DFT results

With rev-vdW-DF2//r2SCAN+rVV10, we obtain for the reaction [C8H17S]* + Ru(tmm)(CO)3 → [C8H17S]Ru(tmm)(CO)2* + CO (Ru(tmm)(CO)3 = tricarbonyl(trimethylenemethane)ruthenium) at a full inhibitor layer of 1-octanethiol (bound by OctSH → C8H17S* + ½ H2; 5.7 per nm²) on Ru (0001), bare (surface cell area 1.57 nm²) (remark: not checked against measurements; from a constrained structure, not a true saddle) a TS energy relative to separated reactants of 3.52 eV and an activation energy E$_{a}$ referenced to the adsorbed state of 3.78 eV.